Calculated properties

crystal & space group & case & theory & remark & E$_{vac}$ − E$_F$ [eV] & measured \\
\hline
ZrSeTe & P3m1 & sheet, 3 layers & r²SCAN & doubtful & 5.1 & - \\
monoclinic Mo$_6$C$_5$ & C2/m & (110) slab, 13.2 Å film & r²SCAN & - & 3.9 & - \\
delafossite CuInO2 & R-3m & (10-10) surface, 5.8 Å film & PBE+D3(BJ) & - & 5.5 & - \\
rock-salt TiN & Fm-3m & (001) surface, 10.6 Å film & WC & - & 3.0 & TiN (Fm-3m): work function = 3.75 eV \\